With harmonic transition-state theory on r2SCAN+rVV10//rev-vdW-DF2, we obtain for the reaction Ru(C6H6)(chd)* → Ru(cyclo[CH2CHCHCHCHCH])(C6H6)* + H* on Ru(10-15) precovered with 5.9 O per nm² (1.69 nm² cell, chd: 1,3-cyclohexadiene) (remark: the same calculation in rev-vdW-DF2 missed its lab check on clean surfaces' barriers; the barrier may be far too high, as the path may not begin at the reactant's lowest pose; the layer rearranges into a higher form than its reference, and a lower one may exist; the search may have missed a lower arrangement of the layer; the barrier may be too low, as DFT didn't follow the whole path; may be too fast, as any rise to the separated fragments isn't counted) a common logarithm of the reaction probability per surface collision from the gas phase at 300 °C, layer blocking not included of 0.0.

With harmonic transition-state theory on optB88-vdW//rev-vdW-DF2, we obtain for the IrCl(CO)3* → IrCl(CO)2* + CO* step on a mixed Al/Ir-terminated IrAl(110) slab carrying 5.9 co-adsorbed Cl per nm² (1.02 nm² cell) (remark: the same calculation in rev-vdW-DF2 missed its lab check on clean surfaces' barriers; the surface itself rearranges; the layer rearranges into a higher form than its reference, and a lower one may exist; may be too fast, as any rise to the separated fragments isn't counted; further bonds break past the saddle) a common logarithm of the reaction probability per surface collision from the gas phase at 300 °C, layer blocking not included of 0.0.

With harmonic transition-state theory on r2SCAN+rVV10//rev-vdW-DF2, we obtain for the reaction Ru(tmm)(CO)3* → Ru(CO)3* + tmm* on Al-terminated RuAl(100) precovered with 14.9 Al per nm² (1.61 nm² cell, tmm: trimethylenemethane) (remark: the same calculation in rev-vdW-DF2 missed its lab check on clean surfaces' barriers; the barrier may be far too high, as the path may not begin at the reactant's lowest pose; the surface itself rearranges; the layer is metastable; the path may rise further; only an estimate, as no saddle converged; may be too fast, as any rise to the separated fragments isn't counted) a log10 of the reactive sticking probability at 300 °C of 0.0.

Calculations on the reaction Sc(Me-amd)Cp2* → Sc(Me-amd)(Cp)* + (Cp)* on Al/Sc-terminated Al3Sc(111) precovered with 6.9 H per nm² (2.03 nm² cell, Me-amd: N,N'-dimethylacetamidinate) with harmonic transition-state theory on r2SCAN+rVV10//rev-vdW-DF2 (remark: the same calculation in rev-vdW-DF2 missed its lab check on clean surfaces' barriers; the search may have missed a lower arrangement of the layer; the barrier may be far too high, as the top wasn't joined to the reactant; any barrier to entering the layer is left out; no saddle, as the path falls straight to the products; may be too fast, as any rise to the separated fragments isn't counted) yield a common logarithm of the reaction probability per surface collision from the gas phase at 300 °C, layer blocking not included of -6.8.

Calculations on the reaction NiCp(NO)* → Ni(cyclo[CCHCHCHCH])(NO)* + H* on Al/Ni-terminated NiAl(110) precovered with 3.0 (Cp) per nm² (1.64 nm² cell) with harmonic transition-state theory on r2SCAN+rVV10//rev-vdW-DF2 (remark: the same calculation in rev-vdW-DF2 missed its lab check on clean surfaces' barriers; any barrier to entering the layer is left out; may be too fast, as any rise to the separated fragments isn't counted) yield a common logarithm of the reaction probability per surface collision from the gas phase at 300 °C, layer blocking not included of -3.3.

Calculations on the formation of IrCl(CO)2* and CO* from IrCl(CO)3* on iridium (111) precovered with NH at an areal density of 5.8 × 10¹⁴ cm⁻² (1.03 nm² cell) with harmonic transition-state theory on optB88-vdW//rev-vdW-DF2 (remark: the same calculation in rev-vdW-DF2 missed its lab check on clean surfaces' barriers; the layer rearranges into a higher form than its reference, and a lower one may exist; may be too fast, as any rise to the separated fragments isn't counted) yield a common logarithm of the reaction probability per surface collision from the gas phase at 300 °C, layer blocking not included of 0.0.

Calculations on the reaction N2H4* → 2 NH2* on Rh(211) precovered with 1.7 hfac per nm² (1.78 nm² cell, hfac: hexafluoroacetylacetonate) with harmonic transition-state theory on RPBE//rev-vdW-DF2 (remark: the layer has a lower arrangement that the search missed; the search may have missed a lower arrangement of the layer; any barrier to entering the layer is left out) yield a common logarithm of the reaction probability per surface collision from the gas phase at 300 °C, layer blocking not included of 0.0.

Calculations on *HCOOH → *CHOH + *O on CO*-precovered Mo(110), 7.1 CO* nm⁻² (1.12 nm² cell) with harmonic transition-state theory on RPBE//rev-vdW-DF2 (remark: the barrier may be far too high, as the top wasn't joined to the reactant; any barrier to entering the layer is left out; no saddle, as the path falls straight to the products) yield a common logarithm of the reaction probability per surface collision from the gas phase at 300 °C, layer blocking not included of -3.5.

Calculations on the reaction HCl* → Cl* + H* on Si-terminated NbSi2(10-12) precovered with 13.7 F per nm² (1.53 nm² cell) with harmonic transition-state theory on optB88-vdW//rev-vdW-DF2 (remark: the same calculation in rev-vdW-DF2 missed its lab check on clean surfaces' barriers; the surface itself rearranges; the layer rearranges into a higher form than its reference, and a lower one may exist; may include a further rebuilding of the surface; any barrier to entering the layer is left out) yield a common logarithm of the reaction probability per surface collision from the gas phase at 300 °C, layer blocking not included of -3.1.

With harmonic transition-state theory on rev-vdW-DF2, we obtain for the reaction Co(EtCp)2* → Co(EtCp)* + (EtCp)* on Si-terminated CoSi2(111) precovered with 5.4 Cl per nm² (1.49 nm² cell) (remark: this method missed its lab check on clean surfaces' barriers; the saddle has no imaginary mode on a rigid slab; any barrier to entering the layer is left out; DFT didn't follow the whole path; the saddle is mainly another motion than the bond's breaking; may be too fast, as any rise to the separated fragments isn't counted) a common logarithm of the reaction probability per surface collision from the gas phase at 300 °C, layer blocking not included of -6.1.

Calculations on Al(C2H5)3_ad → Al(C2H5)2_ad + C2H5_ad on CuAl2(001) (θ phase, Al-terminated, 6.2 preadsorbed C2H5/nm²) (1.46 nm² cell) with harmonic transition-state theory on optB88-vdW//rev-vdW-DF2 (remark: the same calculation in rev-vdW-DF2 missed its lab check on clean surfaces' barriers; the layer has a lower arrangement that the search missed; the surface itself rearranges; the layer rearranges into a higher form than its reference, and a lower one may exist; may be too fast, as any rise to the separated fragments isn't counted) yield a common logarithm of the reaction probability per surface collision from the gas phase at 300 °C, layer blocking not included of -23.9.

Calculations on the reaction Al(C2H5)3* → Al(C2H5)2* + C2H5* on Al/Rh-terminated RhAl(110) precovered with 5.9 Cl per nm² (1.01 nm² cell) with harmonic transition-state theory on optB88-vdW//rev-vdW-DF2 (remark: the same calculation in rev-vdW-DF2 missed its lab check on clean surfaces' barriers; the saddle has no imaginary mode on a rigid slab; the layer rearranges into a higher form than its reference, and a lower one may exist; any barrier to entering the layer is left out; may be too fast, as any rise to the separated fragments isn't counted) yield a common logarithm of the reaction probability per surface collision from the gas phase at 300 °C, layer blocking not included of -0.3.

Calculations on the elementary step TaI5* → TaI4* + I* on Al3Ta(110) (Al termination) with C2H5 pre-adsorbed at 5.0 per nm² (1.4 nm² cell) with harmonic transition-state theory on r2SCAN+rVV10//rev-vdW-DF2 (remark: the same calculation in rev-vdW-DF2 missed its lab check on clean surfaces' barriers; the layer rearranges into a higher form than its reference, and a lower one may exist; any barrier to entering the layer is left out; may be too fast, as any rise to the separated fragments isn't counted) yield a common logarithm of the reaction probability per surface collision from the gas phase at 300 °C, layer blocking not included of -1.8.

Calculations on the reaction SiCl2* → SiCl* + Cl* on Si-terminated Mo3Si(110) precovered with 8.9 C per nm² (1.35 nm² cell) with harmonic transition-state theory on r2SCAN+rVV10//rev-vdW-DF2 (remark: the same calculation in rev-vdW-DF2 missed its lab check on clean surfaces' barriers; the saddle has no imaginary mode on a rigid slab; the surface itself rearranges; may include a further rebuilding of the surface; any barrier to entering the layer is left out) yield a common logarithm of the reaction probability per surface collision from the gas phase at 300 °C, layer blocking not included of 0.0.

With harmonic transition-state theory on rev-vdW-DF2, we obtain for the reaction H2* → 2 H* on Si-terminated TaSi2(10-12) precovered with 15.7 H per nm² (1.53 nm² cell) (remark: this method missed its lab check on clean surfaces' barriers; the layer has a lower arrangement that the search missed; the surface itself rearranges; counts from the reactant's rearranged layer; the search may have missed a lower arrangement of the layer; DFT didn't follow the whole path) a common logarithm of the reaction probability per surface collision from the gas phase at 300 °C, layer blocking not included of -10.8.

Calculations on the elementary step SiH4* → SiH3* + H* on NiSi2(111) (Si termination) with CH2CHCH2 pre-adsorbed at 5.2 per nm² (1.15 nm² cell) with harmonic transition-state theory on optB88-vdW//rev-vdW-DF2 (remark: the same calculation in rev-vdW-DF2 missed its lab check on clean surfaces' barriers; the layer has a lower arrangement that the search missed; the surface itself rearranges; the search may have missed a lower arrangement of the layer) yield a common logarithm of the reaction probability per surface collision from the gas phase at 300 °C, layer blocking not included of -13.2.

With harmonic transition-state theory on RPBE//rev-vdW-DF2, we obtain for the formation of Co(CH2CHCH)(CO)3* and H* from Co(CH2CHCH2)(CO)3* on the Co/Si-terminated CoSi(100) slab at an initial coverage of 14.1 Si* per nm² (1.56 nm² cell) (remark: the surface itself rearranges) a log10 of the reactive sticking probability at 300 °C of -14.9.

Calculations on IrCl(CO)3* ⟶ Ir(CO)3* + Cl* on a 7.6 nm⁻² Si-precovered, Si-terminated IrSi(011) surface (b < a < c) (1.57 nm² cell) with harmonic transition-state theory on rev-vdW-DF2 (remark: this method missed its lab check on clean surfaces' barriers; no saddle, as the path falls straight to the products; may be too fast, as any rise to the separated fragments isn't counted) yield a log10 of the reactive sticking probability at 300 °C of 0.0.

With harmonic transition-state theory on r2SCAN+rVV10//rev-vdW-DF2, we obtain for the reaction AlCl3* → AlCl2* + Cl* on Al-terminated γ-TiAl(110) precovered with 4.4 N(CH3)2 per nm² (1.37 nm² cell) (remark: the same calculation in rev-vdW-DF2 missed its lab check on clean surfaces' barriers; the saddle has no imaginary mode on a rigid slab; the layer rearranges into a higher form than its reference, and a lower one may exist; any barrier to entering the layer is left out; the slab's lower magnetic state isn't used; may be too fast, as any rise to the separated fragments isn't counted) a common logarithm of the reaction probability per surface collision from the gas phase at 300 °C, layer blocking not included of 0.0.

With harmonic transition-state theory on optB88-vdW//rev-vdW-DF2, we obtain for the MoSi2(112) surface reaction SiH3CH3* → SiH2CH3* + H* (tetragonal structure, Si-terminated slab, 16.9 at./nm² of preadsorbed Si) (1.24 nm² cell) (remark: the same calculation in rev-vdW-DF2 missed its lab check on clean surfaces' barriers; the layer has a lower arrangement that the search missed; the surface itself rearranges; counts from the reactant's rearranged layer) a log10 of the reactive sticking probability at 300 °C of -2.1.

Calculations on the reaction SiH3CH3* → CH3* + SiH3* on Si-terminated MnP-type RhSi(011) (axes b < a < c) precovered with 8.8 CH3 per nm² (1.58 nm² cell) with harmonic transition-state theory on r2SCAN+rVV10//rev-vdW-DF2 (remark: the same calculation in rev-vdW-DF2 missed its lab check on clean surfaces' barriers; the layer has a lower arrangement that the search missed; counts from the reactant's rearranged layer; the top may be too high, as its layer is in a higher form than the reactant's; the search may have missed a lower arrangement of the layer; only an estimate, as no saddle converged) yield a common logarithm of the reaction probability per surface collision from the gas phase at 300 °C, layer blocking not included of -32.6.